DFT results

Crystal  Space group  Method  Result
YTa<sub>2</sub>Ge<sub>2</sub>  #139  DFT-r2SCAN  electrical resistivity at 300 K 12.9 uOhm cm
CaAgRhH<sub>6</sub>  #216  DFT-r2SCAN  lattice constant a 7.012 Å; theoretical density 4.950 g/cc; mean nearest-neighbour distance 1.836 Å; shortest Rh–neighbor distance in the first coordination shell 1.652 Å; maximum distance from Rh to its first-shell neighbors 1.652 Å